HSE03 predicts that a sheet of GeO has a computed bandgap energy of 3.01 eV. r²SCAN predicts that V2AlGaO6 (No. 146) has a computed bandgap energy of 0.00 eV.